{"formula": "PtSSe", "sg": "P3m1", "case": "neutral Pt vacancy (site 3 of 4), 36-atom cell, from the pure elements", "xc": "r2SCAN+rVV10", "remark": "doubtful: it relaxed to a cell whose proportions differ from the given one's by over 8%", "ΔE_f [eV]": 3.83}
{"formula": "TiMo3Al2C2", "sg": "P3m1", "case": "neutral Al-on-Mo antisite (site 2 of 3), 32-atom cell, from the pure elements", "xc": "PET-OMat-S (machine-learned potential)", "ΔE_f [eV]": 0.71}
{"formula": "HfSi4Ti", "sg": "F222, #22", "case": "neutral silicon monovacancy (V_{Si}) (10-fold site), 36-atom supercell, elemental reference states", "xc": "DFT (PBEsol)", "ΔE_f [eV]": 2.73}
{"formula": "Al4CuPt", "sg": "I422, #97", "case": "neutral aluminum on the platinum site (Al_{Pt}), 24-atom supercell, elemental reference states", "xc": "PET-OMAD-S (machine-learned potential)", "ΔE_f [eV]": 2.42}
{"formula": "GeHfO4", "sg": "Cmmm, #65", "case": "neutral oxygen monovacancy (V_{O}) (next to 1 Ge and 2 Hf), (010) biaxial strain ε = -0.8% (indexed on the ordered crystal's axes), 24 atoms per cell, elemental reference states", "xc": "RPBE", "remark": "doubtful: it includes the strain energy of another functional's geometry", "ΔE_f [eV]": 4.36}
{"formula": "AsGePSn", "sg": "Cm, #8", "case": "neutral germanium monovacancy (V_{Ge}), 36-atom supercell, elemental reference states", "xc": "DFT (PBEsol)", "ΔE_f [eV]": 1.42}
{"formula": "InGaAl2O6", "sg": "Cm", "case": "neutral O vacancy (next to 3 Al and 1 Ga), 30-atom cell, from the pure elements", "xc": "DFT-LDA", "ΔE_f [eV]": 5.78}
{"formula": "InGa2As2Sb", "sg": "P3m1", "case": "neutral In-on-As antisite (next to 3 Ga and 1 In), 24-atom cell, from the pure elements", "xc": "MACE-MPA-0 (machine-learned potential)", "ΔE_f [eV]": 1.18}
{"formula": "Ag4InY", "sg": "F-43m, #216", "case": "neutral indium on the silver site (In_{Ag}), 24-atom supercell, elemental reference states", "xc": "MACE-MPA-0 (machine-learned potential)", "ΔE_f [eV]": 0.26}
{"formula": "CHf2N", "sg": "R-3m, #166", "case": "neutral carbon on the nitrogen site (C_{N}), 28-atom supercell, elemental reference states", "xc": "DFT (PBE)", "remark": "doubtful: it includes the strain energy of another functional's geometry", "ΔE_f [eV]": 1.63}
{"formula": "AlAs3Ga2In3P3", "sg": "P31m, #157", "case": "neutral indium on the phosphorus site (In_{P}), 36-atom supercell, elemental reference states", "xc": "PET-OMat-S+D3(BJ) (machine-learned potential)", "ΔE_f [eV]": 2.26}
{"formula": "Te5Zr", "sg": "Cmcm, #63", "case": "neutral zirconium monovacancy (V_{Zr}), Te-rich limit, 36-atom supercell", "xc": "r2SCAN+D3(BJ)", "remark": "doubtful", "ΔE_f [eV]": 1.63}